Calculated properties

In2Sb2SeTe5 (Cm) was studied in PBE+D3 (remark: doubtful), where its near-Fermi-level density of states (DOS, window half-width ≈ 0.4 eV) equals 0.266 states/eV per atom.
A (110)-oriented slab of Cd<sub>2</sub>As<sub>2</sub>O<sub>7</sub> (around 11 Å in thickness) was studied in rev-vdW-DF2, where its electron affinity χ equals 5.52 eV.
Within PET-MAD-S 1.6 (machine-learned potential), HfW<sub>2</sub>TiO<sub>8</sub> (Cmmm) is found to have a softest optical mode frequency at q = 0 (negative if unstable) of 91.72 cm^-1.
A neutral W-on-Mo antisite in MoWS4 (P-6m2) (under +1.6% of biaxial strain in the (0001) plane, 24-atom cell, from the pure elements) was studied in PET-MAD-S 1.6 (machine-learned potential) (remark: doubtful: it includes the strain energy of another functional's geometry), where its formation energy E<sub>f</sub> equals 0.19 eV.
Within RPBE, the Ti<sub>2</sub>GeSi<sub>3</sub> (001) surface (P2/c) (8.6 Å thick film) is found to have a computed E<sub>g</sub> of 0.00 eV.
Al<sub>4</sub>BAs<sub>5</sub> (Imm2) was studied in SevenNet-0 (machine-learned potential), where its atomic volume equals 21.4 Å³/atom.
Within r2SCAN, TiZrGeSi3 (C222) is found to have a heat of formation of -0.47 eV/atom.
the SnO<sub>2</sub> (0001) surface (P3<sub>2</sub>21) (10.6 Å thick film) was studied in optB88-vdW, where its surface energy γ equals 1.03 J m⁻².
A (0001) slab of low quartz (SiO<sub>2</sub>) (12.7 Å thick film) was studied in RPBE+D3, where its electron affinity χ equals 4.26 eV. In the lab, SiO2 (amorphous) shows an electron affinity of 0.9 eV (298 K).
The (110) surface of thortveitite-type Mg2As2O7 (C2/m) (15.5 Å film) was studied in PBE, where its mean NN distance equals 1.773 Å, its extent of the slab's atomic coordinates along the surface normal equals 14.80 Å and its minimum interatomic distance equals 1.697 Å.
Within revPBE, the Ga<sub>2</sub>PAs (11-20) surface (P3m1) (7.8 Å thick film) is found to have an ionization potential (IP) of 5.30 eV.
Within PBEsol, the double perovskite Ba<sub>2</sub>ZnMoO<sub>6</sub> (110) surface (8.7 Å thick film) is found to have an ionization potential (IP) of 5.16 eV.
Within rev-vdW-DF2, a freestanding sheet of Sn<sub>3</sub>Ge<sub>5</sub>S<sub>3</sub>Se<sub>5</sub> (Pm) (1 layer thick) is found to have a directionally averaged hole effective mass (harmonic mean) of 0.272 m0.
Within PBE, Te at the Sb position (Te<sub>Sb</sub>) in Al<sub>3</sub>PAsSb (Cm) (1-in-6 replacement) (remark: doubtful: it includes the strain energy of another functional's geometry) is found to have a substitution energy of 0.19 eV.
Within PBE, a neutral Cu-site vacancy (V<sub>Cu</sub>) (4-fold site) in Cu<sub>3</sub>In<sub>2</sub>AlO<sub>6</sub> (C2/m) (relative to the pure elements, supercell of 36 atoms) (remark: doubtful: it includes the strain energy of another functional's geometry) is found to have a formation energy E<sub>f</sub> of 0.99 eV.
The (11-20) surface of Sr2Cl2BrI (R3m) (7.2 Å film) was studied in PBE+D3, where its computed lowest direct bandgap equals 3.662 eV.